Computed values

Within PET-OMAD-S (machine-learned potential), a 2D sheet of MoSe2 (strained -1.5% along both in-plane axes) is found to have a lowest ω_opt(Γ) (< 0 if imaginary) of 164.8 1/cm.
Within PBE+D3(BJ), AsSbSe3 (R3m) is found to have a lowest ω_opt(Γ) (< 0 if imaginary) of 57.32 1/cm.
Hg5S3Se2 (R3m) was studied in Stillinger-Weber (force field), where its lowest ω_opt(Γ) (< 0 if imaginary) equals 28.16 1/cm.
Within MACE-MPA-0 (machine-learned potential), Ru2PtIrSi4 (Pm) is found to have a lowest ω_opt(Γ) (< 0 if imaginary) of 80.10 1/cm.